Simulation summary

When L10 PtZn (ε<sub>biax</sub> = -3.6% in the (001) plane) is calculated with MACE-MPA-0 (machine-learned potential) (remark: without LO-TO splitting), the top optical phonon is 187 cm⁻¹. When K<sub>2</sub>SrH<sub>2</sub>Br<sub>2</sub> (P4/mmm, No. 123) (under an applied pressure of 4 GPa) is calculated with PET-OMAD-S+D3(BJ) (machine-learned potential) (remark: without LO-TO splitting), the top optical phonon is 1532 cm⁻¹. We ran PBEsol on ordered Sn<sub>0.125</sub>Si<sub>0.875</sub> (Amm2, No. 38) (ε<sub>biax</sub> = -2% in the (001) plane) (remark: doubtful: differences from other cells or methods may come from unequal k-meshes, smearings or other settings; without LO-TO splitting) and found that its top optical phonon is 498 cm⁻¹. When an isolated sheet of ScBCO (in the unit cell of InBCO) is calculated with PBE (remark: without LO-TO splitting), the top optical phonon is 718 cm⁻¹.